DFT results

Compound & Symmetry & System & Functional & Result \\
\hline
Al₆AsP₂Sb₃ & No. 8 & (010) facet, 12.4 Å thick layer & DFT (PBEsol) & mean distance to the closest neighbouring atom 2.449 Å; slab thickness d between the centres of the outermost atoms 11.50 Å; separation of the closest pair of atoms 2.337 Å \\
orthorhombic palladium disulfide & No. 61 & two-dimensional crystal, layer number N = 1 & rev-vdW-DF2 & mean distance to the closest neighbouring atom 2.190 Å; vertical height h between the lowest and highest atoms 1.318 Å; length of lattice vector a 5.436 Å; lattice parameter b 5.553 Å \\
Al₂GaLi₃O₆ & No. 12 & (100) facet, 13.0 Å thick layer & DFT (PBEsol) & mean distance to the closest neighbouring atom 1.900 Å; slab thickness d between the centres of the outermost atoms 11.61 Å; separation of the closest pair of atoms 1.692 Å \\
AgCu₃Pt₂ & No. 38 & (010) facet, 5.5 Å thick layer & DFT (PBEsol) & mean distance to the closest neighbouring atom 2.597 Å; slab thickness d between the centres of the outermost atoms 3.970 Å; separation of the closest pair of atoms 2.551 Å \\
PtSeTe & No. 156 & (112̄0) facet, 3.9 Å thick layer & DFT (PBEsol) & mean distance to the closest neighbouring atom 2.448 Å; slab thickness d between the centres of the outermost atoms 1.837 Å; separation of the closest pair of atoms 2.405 Å \\
CIn₂S & No. 160 & (112̄0) facet, 3.8 Å thick layer & DFT (PBEsol) & mean distance to the closest neighbouring atom 2.207 Å; slab thickness d between the centres of the outermost atoms 2.200 Å; separation of the closest pair of atoms 2.115 Å \\
CoNi₂Si₆ & No. 71 & (100) facet, 5.7 Å thick layer & DFT (PBE) & mean distance to the closest neighbouring atom 2.318 Å; slab thickness d between the centres of the outermost atoms 3.882 Å; separation of the closest pair of atoms 2.283 Å \\
chromium sulfide bromide & No. 59 & two-dimensional crystal, 2 layers thick & r²SCAN+rVV10 & mean distance to the closest neighbouring atom 2.428 Å; vertical height h between the lowest and highest atoms 13.60 Å; avg. interlayer spacing 8.002 Å \\